| Formula | System | Functional | Remark | F 1s core ionization energy (relative to the vacuum level of the surface with no adsorbate, calibrated using one experimental peak) [eV] |
|---|---|---|---|---|
| a-HfO2 with F coverage of 6.7 nm⁻² | F atom (bonded to W, and to Hf of the surface; one of 3 alike) of intact adsorbed WF6, coverage = 0.84/nm2 | r²SCAN ΔSCF on r²SCAN+rVV10 geometries | its lab check passed, but had no case like this; one small patch, and a learned potential made the glass; the surface is metastable, as it has a lower form; a bond of the surface opens | 690.91 |